Calculated properties

LaPdPt2Ga2 (P-3m1) was studied in r2SCAN, where its DOS at EF equals 0.37 per eV per atom.

PdSb2S4 (P2_1/c) was studied in r2SCAN+rVV10, where its hole DOS effective mass equals 0.67 m_e, its effective density of states in the valence band at 300 K equals 1.4e+19 cm^-3 and its ΔE(VB1–VB2) equals 0.68 eV.